Calculated properties

Crystal & Space group & Case & Functional & Remark & Result \\
\hline
FePtSe & P-3m1 & - & rSCAN & - & total magnetic moment per atom 0.95 μB/atom \\
C$_{18}$H$_{12}$AgS$_{12}$ & P$\bar{1}$ & - & HSE06+D3(BJ) & - & V/N 12.5 Å^3/atom \\
CoPtNi2Ge2 & P4mm & - & r2SCAN meta-GGA & doubtful: a missing or small moment may come from starting with too little spin, or none & ΔE$_f$ -0.20 eV/atom \\
InTlZn$_3$Se$_6$ & R3 & - & DFT (PBEsol) & - & hole conductivity effective mass (directional harmonic mean) 0.146 m0 \\
Sr$_3$BaO$_3$ & Imm2 & +1% biaxial strain in the (001) plane & HSE06 hybrid DFT & - & computed VBM–CBM gap 0.61 eV \\
GaScBr$_6$ & Fm$\bar{3}$m & - & DFT (PBEsol) & - & lowest zone-centre optic mode frequency (negative when imaginary) -59.17 cm^-1 \\
Ca2SnO4 & Fddd & on the lattice of Sr2SnO4 & r2SCAN meta-GGA & - & median optical transition energy 8.169 eV \\
C$_2$H$_5$N$_3$O$_3$ & Cc & at 3 GPa & HSE06+D3(BJ) & - & computed smallest direct gap 4.655 eV \\